Q: What does r2SCAN on r2SCAN+rVV10 geometries give for a surface Hf atom (bonded to 6 O, and to Cl of the adsorbate; 1.1 Å below the adsorbate-free surface's top heavy atom) beside the adsorbed product of the step O-H* + O-HfCl3* → (O)2HfCl2* + HCl (earlier: HfCl4 binds at O-H and loses Cl as HCl) on hydroxylated (001) surface of monoclinic HfO2 with 7.6 bridging OH groups per nm² (coverage 0.95 per nm²) (remark: the product may have lower forms)?
A: The Bader charge on Hf in the ground state is 2.65 e and the QTAIM charge of Hf in the presence of the core hole, including the hole's charge is 2.78 e.